Computed values

Task: estimate the DFT (r2SCAN) result for gamma-Nb4N3.
Answer: net magnetic moment μ 0.00 μ_B/atom

Q: What does DFT (r2SCAN) give for BaAgP [P63/mmc]?
A: The net magnetic moment μ is 0.00 μ_B/atom.

Q: What does DFT (r2SCAN) give for Fe8Al [I4/mmm]?
A: The net magnetic moment μ is 2.29 μ_B/atom.

Q: What does hybrid DFT (HSE06) give for CsAgP2O6 [P2_1/c]?
A: The net magnetic moment μ is 0.00 μ_B/atom.

Task: estimate the DFT (r2SCAN) result for ZrTi2H4 [I41/a].
Answer: net magnetic moment μ 0.00 μ_B/atom

Q: What does r²SCAN+rVV10 give for VNiAs [Pnma]?
A: The net magnetic moment μ is 0.00 μ_B/atom.

Task: estimate the DFT (r2SCAN) result for ScTaC2 [R-3m].
Answer: net magnetic moment μ 0.00 μ_B/atom

Task: estimate the DFT (r2SCAN) result for CaCoSi2 [Cmcm].
Answer: net magnetic moment μ 0.00 μ_B/atom

Task: estimate the DFT (r2SCAN) result for Na13Pb2 [P-1].
Answer: net magnetic moment μ 0.00 μ_B/atom

Q: What does hybrid DFT (HSE06) give for Nb2MoO8 [P1]?
A: The net magnetic moment μ is 0.00 μ_B/atom.

Q: What does DFT (r2SCAN) give for NaBO2 [R-3c]?
A: The net magnetic moment μ is 0.00 μ_B/atom.

Task: estimate the r²SCAN+U result for Mn2GaO2(BO3) [Pbam].
Answer: net magnetic moment μ 0.00 μ_B/atom

Task: estimate the DFT (r2SCAN) result for ZrSnO4 [P2/c].
Answer: net magnetic moment μ 0.00 μ_B/atom

Q: What does DFT (r2SCAN) give for Cu3Sn [P63/mmc]?
A: The net magnetic moment μ is 0.00 μ_B/atom.

Task: estimate the r²SCAN+U result for NiAsO3 [R3].
Answer: net magnetic moment μ 0.00 μ_B/atom

Q: What does DFT (r2SCAN) give for Pr3Au3Bi4 [I-43d] (remark: 4f moments left out)?
A: The net magnetic moment μ is 0.00 μ_B/atom.

Task: estimate the r²SCAN+rVV10 result for Al2CS [R-3m].
Answer: net magnetic moment μ 0.00 μ_B/atom

Q: What does hybrid DFT (HSE06) give for Ruddlesden-Popper SrLa2Al2O7?
A: The net magnetic moment μ is 0.00 μ_B/atom.

Task: estimate the DFT (r2SCAN) result for InGa3O6 [P-1].
Answer: net magnetic moment μ 0.00 μ_B/atom

Task: estimate the r²SCAN+rVV10 result for Cu2MgSiS4 [I-42m].
Answer: net magnetic moment μ 0.00 μ_B/atom

Q: What does r²SCAN+rVV10 give for ZrTaSe4 [P2/m]?
A: The net magnetic moment μ is 0.00 μ_B/atom.

Q: What does DFT (r2SCAN) give for lacunar spinel GeV4S8 (remark: the magnetic order is undecided)?
A: The net magnetic moment μ is 0.00 μ_B/atom.

Task: estimate the DFT (r2SCAN) result for CuMnTeO6 [P4_2nm].
Answer: net magnetic moment μ 0.22 μ_B/atom

Task: estimate the DFT (r2SCAN) result for Ti2NbTl [Cmcm].
Answer: net magnetic moment μ 0.00 μ_B/atom

Task: estimate the DFT (r2SCAN) result for K-phase YSiO2N [C2/c].
Answer: net magnetic moment μ 0.00 μ_B/atom

Task: estimate the DFT (r2SCAN) result for Fe3B2 [P4/mbm].
Answer: net magnetic moment μ 1.44 μ_B/atom

Q: What does DFT (r2SCAN) give for MgCr2S4 [Fd-3m]?
A: The net magnetic moment μ is 0.86 μ_B/atom.

Q: What does DFT (r2SCAN) give for MnGa6 [P21/m]?
A: The net magnetic moment μ is 0.00 μ_B/atom.

Q: What does r²SCAN+rVV10 give for KMgP [P4/nmm]?
A: The net magnetic moment μ is 0.00 μ_B/atom.

Task: estimate the r²SCAN+rVV10 result for SbSeI [Pnma].
Answer: net magnetic moment μ 0.00 μ_B/atom

Task: estimate the DFT (r2SCAN) result for Ca6VO8 [Fm-3m] (remark: the magnetic order is undecided).
Answer: net magnetic moment μ 0.00 μ_B/atom

Task: estimate the DFT (r2SCAN) result for orthorhombic Sr2Si.
Answer: net magnetic moment μ 0.00 μ_B/atom